Relaxed structures from a DFT study of these cases:
- tetrakis(dimethylamido)hafnium adsorbed on GaN(0001), with OH on three in four of the top Ga atoms and H2O on the rest
- the reaction O-H* + Hf(NMe2)4 → O-Hf(NMe2)3* + HNMe2 (with further changes of bonds; Hf(NMe2)4 = tetrakis(dimethylamido)hafnium) on GaN(0001), with OH on three in four of the top Ga atoms and H2O on the rest

They can include metastable forms and reference structures, such as a clean host or a free molecule. Learned potentials proposed many of the starting structures, and made any amorphous part.

A slab (Ga48H24N48O12), relaxed in r2SCAN+rVV10 with the first 57 atoms held:
132
Lattice="11.0056 0 0 -5.5028 9.5311 0 0 0 35" pbc="T T F"
H 1.828 0.011 6
H -0.904 1.588 6.001
H 1.827 3.166 6.001
H 7.331 3.188 6
H 4.599 4.765 6.001
H 7.33 6.343 6
H 1.828 6.365 6.001
H -0.904 7.942 6.001
H 1.828 9.52 6.001
N 7.339 0.003 7.021
N 4.586 1.588 6.954
N 10.085 1.588 7.021
N 1.836 3.18 7.021
N 7.339 3.174 7.02
N -0.917 4.766 6.954
N 4.582 4.765 7.021
N -3.667 6.357 7.02
N 1.836 6.351 7.021
N -0.921 7.942 7.021
N 4.586 7.942 6.954
N -3.667 9.528 7.02
Ga 3.708 0.068 7.604
Ga 0.917 1.588 7.64
Ga 6.341 1.589 7.604
Ga 3.708 3.109 7.604
Ga -1.795 3.245 7.604
Ga 0.839 4.766 7.604
Ga 6.42 4.765 7.64
Ga -1.795 6.286 7.604
Ga 3.708 6.422 7.604
Ga 0.917 7.942 7.64
Ga 6.342 7.943 7.604
Ga 3.708 9.463 7.604
N 3.668 0 9.56
N 9.171 0 9.56
N 0.917 1.588 9.56
N 6.42 1.588 9.56
N -1.834 3.177 9.56
N 3.668 3.177 9.56
N 0.917 4.766 9.56
N 6.42 4.766 9.56
N -1.834 6.354 9.56
N 3.668 6.354 9.56
N -4.586 7.943 9.56
N 0.917 7.943 9.56
Ga 1.834 0 10.198
Ga 7.337 0 10.198
Ga -0.917 1.588 10.198
Ga 4.586 1.588 10.198
Ga 1.834 3.177 10.198
Ga 7.337 3.177 10.198
Ga -0.917 4.766 10.198
Ga 4.586 4.766 10.198
Ga -3.668 6.354 10.198
Ga 1.834 6.354 10.198
Ga -0.917 7.943 10.198
Ga 4.586 7.943 10.198
N -0.913 1.602 12.132
N 1.836 3.172 12.144
N 7.335 3.163 12.143
N -0.916 4.774 12.141
N 4.587 4.769 12.142
N 7.339 6.341 12.134
N 1.828 6.356 12.142
N -0.913 7.942 12.145
N 4.585 7.955 12.136
N -3.667 9.526 12.132
N 1.824 9.527 12.149
N 4.588 1.59 12.153
Ga 9.168 0.021 12.772
Ga 0.917 1.576 12.78
Ga 6.418 1.581 12.822
Ga -1.833 3.191 12.792
Ga 3.672 3.178 12.785
Ga 0.914 4.763 12.788
Ga 6.428 4.753 12.783
Ga -1.836 6.358 12.803
Ga 3.664 6.368 12.764
Ga -4.579 7.932 12.768
Ga 0.914 7.938 12.816
Ga -1.836 9.528 12.791
N 9.179 0.041 14.706
N 0.928 1.568 14.714
N -1.832 3.204 14.725
N 6.422 4.736 14.716
N 0.921 4.752 14.736
N -1.85 6.36 14.746
N 3.676 6.387 14.709
N 6.424 7.918 14.702
N -1.846 9.529 14.725
N 6.412 1.567 14.793
N 3.672 3.198 14.752
N 0.917 7.921 14.767
Ga 1.826 3.161 15.305
Ga 4.599 4.793 15.283
Ga 4.597 7.981 15.265
Ga -0.904 1.626 15.365
Ga 4.563 1.577 15.39
Ga 7.354 3.163 15.402
Ga -0.92 4.78 15.403
Ga 1.848 6.335 15.389
Ga 7.323 6.337 15.381
Ga -0.934 7.947 15.399
Ga -3.672 9.508 15.373
Ga 1.857 9.505 15.402
O 4.234 1.658 17.21
O -0.658 1.832 17.173
O 1.92 2.852 17.225
O 7.594 3.255 17.219
O -0.749 5.104 17.201
O 4.614 5.071 17.2
O 2.195 6.107 17.186
O 6.979 6.247 17.2
O -1.008 8.171 17.217
O 4.653 8.233 17.187
O -3.968 9.386 17.194
O 2.244 9.365 17.201
H 2.769 2.305 17.394
H 3.747 5.536 17.426
H 5.434 5.634 17.393
H 3.82 8.745 17.419
H 5.502 8.753 17.389
H 1.115 2.34 17.488
H 4.285 0.764 17.585
H 9.503 2.065 17.586
H 7.468 5.489 17.557
H 1.444 5.671 17.614
H -0.976 7.305 17.648
H -3.344 8.75 17.574
H 6.883 2.828 17.71
H -1.046 4.355 17.729
H 1.566 8.871 17.678
